First-principles data

Q: What does ωB97X-D3(BJ) give for gaseous Rh(PF3)3 (name: tris(trifluorophosphine)rhodium)?
A: The shortest Rh–P bond length (central atom to ligand) is 2.170 Å, the maximum centre-to-ligand Rh–P distance is 2.215 Å, the narrowest P–Rh–P angle is 98 ° and the widest angle at rhodium between two Rh–P bonds is 136 °.